{"compound": "W (110), bare", "system": "reaction C4H9S* + H2 → BuSH + H* at a full inhibitor layer of butanethiol (bound by BuSH → C4H9S* + ½ H2; 6.1 per nm²), 1.48 nm² cell, gas at 10 Pa", "method": "transition-state theory on r2SCAN+rVV10", "remark": "this method missed its lab check on layers' densities and losses; a higher saddle may lie on the way; a lower path may exist", "log10 k_r (reverse reaction, k_r in s⁻¹) at 250 °C": 11.7, "log10 of the reaction probability per surface collision at 250 °C": -17.5}